[HSE06] Ba2InO4 (I4/mmm): lowest optical phonon at the zone centre (negative if imaginary) = 77.94 cm⁻¹
[HSE06+D3] C6H6N2O2 (Pna2_1), at 2 GPa: lowest optical phonon at the zone centre (negative if imaginary) = 38.21 cm⁻¹
[PET-OMat-S (machine-learned potential)] In3Ag2Co2Sb3 (P3m1): lowest optical phonon at the zone centre (negative if imaginary) = 37.62 cm⁻¹
[MACE-MPA-0 (machine-learned potential)] NbNi6Ge6 (P6/mmm): lowest optical phonon at the zone centre (negative if imaginary) = -30.80 cm⁻¹
[SevenNet-l3i5 (machine-learned potential)] LiLa2AgO2S2 (P-4m2): lowest optical phonon at the zone centre (negative if imaginary) = 46.57 cm⁻¹
[PET-OMat-S (machine-learned potential)] MnPdNi6 (P-6m2): lowest optical phonon at the zone centre (negative if imaginary) = 109.1 cm⁻¹
[r2SCAN+D3(BJ)] C6H16ClIN2Zn (C2/c), at 1 GPa: lowest optical phonon at the zone centre (negative if imaginary) = 24.16 cm⁻¹
[rVV10] C8H12 (C2/c), at 4 GPa: lowest optical phonon at the zone centre (negative if imaginary) = 102.3 cm⁻¹
[MACE-MPA-0 (machine-learned potential)] Ta4VFe5 (P4/mmm): lowest optical phonon at the zone centre (negative if imaginary) = 48.16 cm⁻¹
[MACE-MPA-0 (machine-learned potential)] PbGeTeO6 (P312): lowest optical phonon at the zone centre (negative if imaginary) = 72.49 cm⁻¹
[PET-MAD-S 1.6 (machine-learned potential)] Rb2AgAuH6 (I4/mmm): lowest optical phonon at the zone centre (negative if imaginary) = 61.65 cm⁻¹
[EAM (force field)] Au2Al3 (P-3m1): lowest optical phonon at the zone centre (negative if imaginary) = 63.65 cm⁻¹
[PET-OMAD-S (machine-learned potential)] PdZn4 (Immm): lowest optical phonon at the zone centre (negative if imaginary) = 88.10 cm⁻¹
[PET-OMat-S (machine-learned potential)] SrCo6As2 (P4/mmm): lowest optical phonon at the zone centre (negative if imaginary) = 91.49 cm⁻¹
[PET-MAD-S 1.6 (machine-learned potential)] InGa3PBi3 (Pmm2): lowest optical phonon at the zone centre (negative if imaginary) = 34.22 cm⁻¹
[GGA-PBEsol] magnesium scandium selenide (P-42m): lowest optical phonon at the zone centre (negative if imaginary) = 59.21 cm⁻¹, mean electronic relative permittivity = 5.686, long-wavelength refractive index (mean over directions) = 2.385, birefringence (extraordinary less ordinary index) = -0.101